Na2AlNiO4 (P2/m), at 2 GPa by r²SCAN (remark: not the ground state) -> mean atomic volume 9 Å³/atom
Nb2Ti4Ta3 (No. 164) by SevenNet-l3i5 (machine-learned potential) -> lowest zone-centre optic mode frequency (negative when imaginary) 50.57 cm-1
GeSi2O6 (C222), +0.8% biaxial strain in the (001) plane by r²SCAN -> lattice parameter along the a axis 5.160 Å, b lattice parameter 9.097 Å, unit-cell parameter c 5.602 Å, D_calc 2.839 g/cm3, mean NN distance 1.625 Å, minimum distance from Si to its nearest neighbors 1.609 Å
Sc4AuAg2Cd (No. 166) by r2SCAN+SOC -> electronic density of states near the Fermi level (within about 0.2 eV) 0.738 states/eV per atom